DFT results

compound	space group	case	theory	E_f [eV per atom]	expt.
orthorhombic PbSc2O4	Pmmn, orthorhombic	-	r2SCAN+rVV10	-3.0	-
tetragonal Mn6FeGaSi2	I4/m, tetragonal	-	r2SCAN	-0.2	-
chalcopyrite copper gallium telluride	I-42d, tetragonal	-	HSEsol	-0.4	formation enthalpy = -168.2 kJ/mol
monoclinic Lu2HgF8	C2/m, monoclinic	-	r2SCAN	-3.6	-
half-Heusler ScAuSn	F-43m	no spin	PBE	-0.8	-
cubic Cs2CaVF6	Fm-3m, cubic	-	r2SCAN+U	-3.4	-
monoclinic Li7Ag5S6	C2, monoclinic	-	r2SCAN+rVV10	-0.9	-
orthorhombic YPdIn2	Cmcm, orthorhombic	-	r2SCAN	-0.8	-